First-principles data

Task: estimate the DFT (r2SCAN) result for Fe replacing Si (site 2 of 2) in kyanite (Al$_{2}$SiO$_{5}$) (on 1 of 4 sublattice sites).
Answer: total magnetization of the cell 4.001 μ_B and highest spin moment of any atom 3.303 μ_B